Formula, Case, Functional, Remark, Result
adsorbed Pt cluster of size n = 5 on an isolated MoS2 monolayer with a 1/16 fraction of S vacancies in its top S plane, "best structure from the search, no reaction with the substrate", DFT-PBEsol, the same calculation in r2SCAN+rVV10 missed its lab check; the program warned about an electronic state, energy released per atom on forming the adsorbed cluster from free gas-phase atoms (positive if exothermic) 5.00 eV
3-atom Nb cluster on single-layer hexagonal BN, "best structure from the search, no reaction with the substrate", DFT-PBEsol, the same calculation in r2SCAN+rVV10 missed its lab check; the program warned about an electronic state, energy released per atom on forming the adsorbed cluster from free gas-phase atoms (positive if exothermic) 4.50 eV
a 4-atom Mn cluster on bare monoclinic HfO2(-111), "lowest form found, unreacted with the surface", HSE06+D3(BJ)//r²SCAN+rVV10, the same calculation in r2SCAN+rVV10 missed its lab check, energy released per atom on forming the adsorbed cluster from free gas-phase atoms (positive if exothermic) 1.73 eV; reaction energy for dissociation into adsorbed fragments of 2 and 2 atoms 1.17 eV
adsorbed palladium cluster of 4 atoms on the clean Ti-terminated TiN(111) surface, "best structure from the search, no reaction with the substrate", RPBE, "the same calculation in r2SCAN+rVV10 missed its lab check; a larger cell may hold a lower, longer shape; the slab's magnetism may be an artefact", energy released per atom on forming the adsorbed cluster from free gas-phase atoms (positive if exothermic) 4.09 eV; reaction energy for dissociation into adsorbed fragments of 2 and 2 atoms 0.22 eV
"5-atom Sn cluster on clean Si(100), p(2×2) asymmetric-dimer reconstruction", "best structure from the search, no reaction with the substrate", DFT-PBEsol, the same calculation in r2SCAN+rVV10 missed its lab check; the program warned about an electronic state; the flat form isn't level, energy released per atom on forming the adsorbed cluster from free gas-phase atoms (positive if exothermic) 3.94 eV
supported Ni_6 cluster on bare MgO(100), "best structure from the search, no reaction with the substrate", HSE06+D3(BJ)//r²SCAN+rVV10, the same calculation in r2SCAN+rVV10 missed its lab check, energy released per atom on forming the adsorbed cluster from free gas-phase atoms (positive if exothermic) 2.44 eV; reaction energy for dissociation into adsorbed fragments of 4 and 2 atoms 1.81 eV
Ni_6 cluster on a 1T-HfS2 monolayer, "best structure from the search, no reaction with the substrate", rev-vdW-DF2, "the same calculation in r2SCAN+rVV10 missed its lab check; a larger cell may hold a lower, longer shape; rests on an intact structure that is metastable against reacting with the surface; the program warned about an electronic state; the flat form isn't level", energy released per atom on forming the adsorbed cluster from free gas-phase atoms (positive if exothermic) 4.01 eV
a 4-atom Sn cluster on bare GaN(10-10), "lowest form found, unreacted with the surface", rev-vdW-DF2, the same calculation in r2SCAN+rVV10 missed its lab check; the program warned about an electronic state, energy released per atom on forming the adsorbed cluster from free gas-phase atoms (positive if exothermic) 3.51 eV
a 5-atom Nb cluster on Cu(111), "lowest form found, unreacted with the surface", DFT-PBEsol, the same calculation in r2SCAN+rVV10 missed its lab check; the program warned about an electronic state, energy released per atom on forming the adsorbed cluster from free gas-phase atoms (positive if exothermic) 6.16 eV
"a 5-atom Sn cluster on hydroxylated α-Al2O3(0001), with 15.3 bridging OH per nm²", "lowest form found, unreacted with the surface", rev-vdW-DF2, the same calculation in r2SCAN+rVV10 missed its lab check; the program warned about an electronic state, energy released per atom on forming the adsorbed cluster from free gas-phase atoms (positive if exothermic) 2.66 eV
"a 3-atom Pt cluster on bare tetragonal W2N(001), of the β-Mo2N type", "lowest form found, unreacted with the surface", DFT-PBEsol, "the same calculation in r2SCAN+rVV10 missed its lab check; a much lower form may have been missed; rests on an intact structure that is metastable against reacting with the surface; the program warned about an electronic state; the surface is metastable, as it has a lower form; the flat form isn't level", energy released per atom on forming the adsorbed cluster from free gas-phase atoms (positive if exothermic) 6.56 eV
Nb_5 cluster on 1L-WSe2, "best structure from the search, no reaction with the substrate", rev-vdW-DF2, the same calculation in r2SCAN+rVV10 missed its lab check; the program warned about an electronic state, energy released per atom on forming the adsorbed cluster from free gas-phase atoms (positive if exothermic) 4.77 eV
Ni_5 on clean β-Si3N4(0001), "best structure from the search, no reaction with the substrate", rev-vdW-DF2, "the same calculation in r2SCAN+rVV10 missed its lab check; the program warned about an electronic state; the surface is metastable, as it has a lower form", energy released per atom on forming the adsorbed cluster from free gas-phase atoms (positive if exothermic) 4.55 eV
Mo_n (n = 4) on an α-cristobalite SiO2(101) slab carrying 4.9 surface Si-CH3 units per nm², "best structure from the search, no reaction with the substrate", HSE06+D3(BJ)//r²SCAN+rVV10, the same calculation in r2SCAN+rVV10 missed its lab check, energy released per atom on forming the adsorbed cluster from free gas-phase atoms (positive if exothermic) 2.04 eV
adsorbed Ru6 cluster on otherwise adsorbate-free wurtzite ZnO(10-10), "best structure from the search, no reaction with the substrate", HSE06+D3(BJ)//r²SCAN+rVV10, the same calculation in r2SCAN+rVV10 missed its lab check; the program warned about an electronic state, energy released per atom on forming the adsorbed cluster from free gas-phase atoms (positive if exothermic) 3.65 eV
Au_4 cluster on 1L-WS2, "best structure from the search, no reaction with the substrate", r²SCAN+rVV10 in VASP, this method missed its lab check, energy released per atom on forming the adsorbed cluster from free gas-phase atoms (positive if exothermic) 2.26 eV